First-principles data

Q: What does SevenNet-l3i5 (machine-learned potential) give for AgCaNi2Zn2 (P-3m1, #164)?
A: The elastic stiffness coefficient c44 is 27.40 GPa, the Poisson's ratio (Voigt–Reuss–Hill average) is 0.303, the longitudinal sound velocity vl (polycrystalline) is 4.194 km s⁻¹, the S-wave velocity of the polycrystalline material is 2.229 km s⁻¹ and the ΘD (elastic) is 287.8 K.

Task: estimate the PBE0 result for MgAl2SnAs4 (I-42m).
Answer: elastic stiffness coefficient c44 43.71 GPa, highest Γ-point phonon frequency of the simulation cell 357.7 1/cm, Poisson's ratio (Voigt–Reuss–Hill average) 0.279, longitudinal sound velocity vl (polycrystalline) 5.161 km s⁻¹, S-wave velocity of the polycrystalline material 2.856 km s⁻¹ and ΘD (elastic) 323.6 K

Q: What does MACE-MPA-0 (machine-learned potential) give for Fe3MgSn2 (P6/mmm, #191)?
A: The elastic stiffness coefficient c44 is 48.14 GPa, the Poisson's ratio (Voigt–Reuss–Hill average) is 0.295, the longitudinal sound velocity vl (polycrystalline) is 4.727 km s⁻¹, the S-wave velocity of the polycrystalline material is 2.548 km s⁻¹ and the ΘD (elastic) is 323.7 K.

Q: What does MACE-MPA-0 (machine-learned potential) give for AlO2Rb (I-42d, #122)?
A: The elastic stiffness coefficient c44 is 26.89 GPa, the Poisson's ratio (Voigt–Reuss–Hill average) is 0.311, the longitudinal sound velocity vl (polycrystalline) is 5.428 km s⁻¹, the S-wave velocity of the polycrystalline material is 2.843 km s⁻¹ and the ΘD (elastic) is 374.8 K.

Task: estimate the N12 result for Cd3Hg2MgSe6 (P3m1, #156).
Answer: elastic stiffness coefficient c44 13.38 GPa, Poisson's ratio (Voigt–Reuss–Hill average) 0.353, longitudinal sound velocity vl (polycrystalline) 3.356 km s⁻¹, S-wave velocity of the polycrystalline material 1.601 km s⁻¹ and ΘD (elastic) 175.7 K

Q: What does PET-OMAD-S (machine-learned potential) give for AsB2Bi (P-4m2, #115)?
A: The elastic stiffness coefficient c44 is 80.07 GPa, the Poisson's ratio (Voigt–Reuss–Hill average) is 0.227, the longitudinal sound velocity vl (polycrystalline) is 4.998 km s⁻¹, the S-wave velocity of the polycrystalline material is 2.969 km s⁻¹ and the ΘD (elastic) is 383.5 K.

Task: estimate the PET-OMat-S (machine-learned potential) result for In5P4Sb (R3m, #160).
Answer: elastic stiffness coefficient c44 23.35 GPa, Poisson's ratio (Voigt–Reuss–Hill average) 0.281, empirically estimated Vickers hardness 3.937 GPa, longitudinal sound velocity vl (polycrystalline) 4.219 km s⁻¹, S-wave velocity of the polycrystalline material 2.327 km s⁻¹ and ΘD (elastic) 253.4 K

Q: What does MACE-MPA-0 (machine-learned potential) give for Ni2Ti3Zn3 (P-62m, #189)?
A: The elastic stiffness coefficient c44 is 53.86 GPa, the Poisson's ratio (Voigt–Reuss–Hill average) is 0.327, the longitudinal sound velocity vl (polycrystalline) is 5.198 km s⁻¹, the S-wave velocity of the polycrystalline material is 2.635 km s⁻¹ and the ΘD (elastic) is 359.6 K.

Q: What does PET-OMat-S (machine-learned potential) give for N2Sc3 (R-3m, #166)?
A: The elastic stiffness coefficient c44 is 4.18 GPa and the Poisson's ratio (Voigt–Reuss–Hill average) is 0.360.

Task: estimate the PBEsol result for NbTa3 (Fm-3m, #225).
Answer: elastic stiffness coefficient c44 63.11 GPa, Drude ħω_p (rms average over x, y and z) 9.040 eV, ρ0λ averaged over transport directions 4.099 10⁻¹⁶ Ω m², Poisson's ratio (Voigt–Reuss–Hill average) 0.359, longitudinal sound velocity vl (polycrystalline) 4.364 km s⁻¹ and S-wave velocity of the polycrystalline material 2.047 km s⁻¹

Task: estimate the PET-OMat-S (machine-learned potential) result for InGaB2N4 (I-42m).
Answer: elastic stiffness coefficient c44 147.2 GPa, Poisson's ratio (Voigt–Reuss–Hill average) 0.245, empirically estimated Vickers hardness 20.22 GPa, longitudinal sound velocity vl (polycrystalline) 8.271 km s⁻¹, S-wave velocity of the polycrystalline material 4.806 km s⁻¹ and ΘD (elastic) 752.6 K

Task: estimate the PET-MAD-S 1.6 (machine-learned potential) result for Li2SrCaSb2 (P-3m1).
Answer: elastic stiffness coefficient c44 29.12 GPa, Poisson's ratio (Voigt–Reuss–Hill average) 0.187, longitudinal sound velocity vl (polycrystalline) 4.267 km s⁻¹, S-wave velocity of the polycrystalline material 2.648 km s⁻¹ and ΘD (elastic) 292.3 K

Task: estimate the SevenNet-l3i5 (machine-learned potential) result for Bi2CdO6Pb (R3, #146).
Answer: elastic stiffness coefficient c44 26.20 GPa, Poisson's ratio (Voigt–Reuss–Hill average) 0.367, longitudinal sound velocity vl (polycrystalline) 3.625 km s⁻¹, S-wave velocity of the polycrystalline material 1.660 km s⁻¹ and ΘD (elastic) 221.7 K

Task: estimate the SevenNet-l3i5+D3(BJ) (machine-learned potential) result for S2Se4Sn3 (P3m1, #156).
Answer: elastic stiffness coefficient c44 8.91 GPa and Poisson's ratio (Voigt–Reuss–Hill average) 0.276

Q: What does Stillinger-Weber (force field) give for HgSSe4Zn4 (R3m, #160)?
A: The elastic stiffness coefficient c44 is 25.15 GPa, the Poisson's ratio (Voigt–Reuss–Hill average) is 0.323, the longitudinal sound velocity vl (polycrystalline) is 4.163 km s⁻¹, the S-wave velocity of the polycrystalline material is 2.131 km s⁻¹ and the ΘD (elastic) is 249.2 K.

Q: What does MACE-MPA-0+D3(BJ) (machine-learned potential) give for Li2TeBr6 (P-31m)?
A: The elastic stiffness coefficient c44 is 6.68 GPa, the highest Γ-point phonon frequency of the simulation cell is 285.7 1/cm and the Poisson's ratio (Voigt–Reuss–Hill average) is 0.252.

Task: estimate the MACE-MPA-0 (machine-learned potential) result for BeHg4S4Se (R3m, #160).
Answer: elastic stiffness coefficient c44 15.50 GPa, Poisson's ratio (Voigt–Reuss–Hill average) 0.358, longitudinal sound velocity vl (polycrystalline) 3.375 km s⁻¹, S-wave velocity of the polycrystalline material 1.589 km s⁻¹ and ΘD (elastic) 182.0 K

Task: estimate the PET-OMAD-S (machine-learned potential) result for BiTiZr (I4/mmm, #139).
Answer: elastic stiffness coefficient c44 28.66 GPa and Poisson's ratio (Voigt–Reuss–Hill average) 0.328

Task: estimate the PET-MAD-S 1.6 (machine-learned potential) result for Mg2S5TeZn4 (P3, #143).
Answer: elastic stiffness coefficient c44 22.09 GPa, Poisson's ratio (Voigt–Reuss–Hill average) 0.322, longitudinal sound velocity vl (polycrystalline) 5.082 km s⁻¹, S-wave velocity of the polycrystalline material 2.606 km s⁻¹ and ΘD (elastic) 310.3 K

Q: What does SevenNet-l3i5 (machine-learned potential) give for LaMgNi2 (R-3m, #166)?
A: The elastic stiffness coefficient c44 is 24.59 GPa, the Poisson's ratio (Voigt–Reuss–Hill average) is 0.321, the longitudinal sound velocity vl (polycrystalline) is 3.870 km s⁻¹, the S-wave velocity of the polycrystalline material is 1.988 km s⁻¹ and the ΘD (elastic) is 245.9 K.

Q: What does PET-MAD-S 1.6+D3(BJ) (machine-learned potential) give for BN4PSi (R3, #146)?
A: The elastic stiffness coefficient c44 is 40.12 GPa, the Poisson's ratio (Voigt–Reuss–Hill average) is 0.310, the longitudinal sound velocity vl (polycrystalline) is 11.42 km s⁻¹, the S-wave velocity of the polycrystalline material is 5.992 km s⁻¹ and the ΘD (elastic) is 880.1 K.

Q: What does PBEsol give for GeZn2 (Fm-3m, #225)?
A: The elastic stiffness coefficient c44 is 19.90 GPa, the Poisson's ratio (Voigt–Reuss–Hill average) is 0.403, the longitudinal sound velocity vl (polycrystalline) is 3.778 km s⁻¹, the S-wave velocity of the polycrystalline material is 1.524 km s⁻¹ and the ΘD (elastic) is 198.0 K.

Q: What does PBEsol give for Hg4Mg2STe5 (P3m1, #156)?
A: The elastic stiffness coefficient c44 is 11.45 GPa, the Poisson's ratio (Voigt–Reuss–Hill average) is 0.357, the longitudinal sound velocity vl (polycrystalline) is 3.004 km s⁻¹, the S-wave velocity of the polycrystalline material is 1.415 km s⁻¹ and the ΘD (elastic) is 148.8 K.

Task: estimate the PET-MAD-S 1.6 (machine-learned potential) result for CaGaSc (P4/nmm, #129).
Answer: elastic stiffness coefficient c44 47.69 GPa, Poisson's ratio (Voigt–Reuss–Hill average) 0.204, longitudinal sound velocity vl (polycrystalline) 5.799 km s⁻¹, S-wave velocity of the polycrystalline material 3.538 km s⁻¹ and ΘD (elastic) 392.1 K